{"formula": "As4Ba2Fe2OTi2", "sg": "I4/mmm", "case": "[001]–[110] shear strain: +4.5%", "xc": "PET-MAD-S 1.6 (machine-learned potential)", "E_strain [meV/atom]": 4.536, "tangential stress [GPa]": 1.642}
{"formula": "Co2RuSi", "sg": "Fm-3m", "case": "cell parameters taken from Co2MnSi", "xc": "WC", "magnetization M [μB/atom]": 0.80}
{"formula": "wurtzite gallium(III) arsenide", "sg": "P63mc", "case": "under biaxial strain of -1% in the (10-10) plane", "xc": "MACE-MPA-0 (machine-learned potential)", "E_strain [meV/atom]": 1.942, "mean in-plane normal stress in the tension-positive convention [GPa]": -1.333}
{"formula": "TaHfSe2S2", "case": "sheet", "xc": "PBEsol", "mean nearest-neighbour distance [angstrom]": 2.515, "distance between the outermost atomic planes [angstrom]": 3.130, "lattice constant a [angstrom]": 3.499, "lattice constant b [angstrom]": 6.078, "mean distance d_avg of the 6 nearest atoms from the Hf site [angstrom]": 2.579}